{"formula": "surface reaction Si₃H₈* + Br* → SiH₃SiH₂SiH₂* + HBr* on ScSi(010) (setting c < a < b) with a mixed Sc/Si surface termination", "xc": "rev-vdW-DF2", "remark": "this method missed its lab check; no saddle, and the path may rise further", "peak energy of the proposed reaction pathway with respect to the separately adsorbed reactants [eV]": 2.92}
{"formula": "surface step RuCl₄* + B* → RuCl₃* + BCl* on an Ru(0001) slab carrying 23.6 preadsorbed B atoms per nm²", "case": "slab area 1.02 × 10⁻¹⁴ cm² per cell", "xc": "rev-vdW-DF2", "remark": "this method missed its lab check on clean surfaces' barriers; the surface itself rearranges; a bond is so stretched that an adsorbate may be little more than its pieces; an adsorbed state may be short-lived; the layer has a lower arrangement that the search missed; the barrier may be far too high, as the path may not begin at the reactant's lowest pose; the search may have missed a lower arrangement of the layer; the barrier may be far too high, as the top wasn't joined to the reactant; the barrier may be too low, as DFT didn't follow the whole path; no saddle, as the path falls straight to the products", "peak energy of the proposed reaction pathway with respect to the separately adsorbed reactants [eV]": 0.78}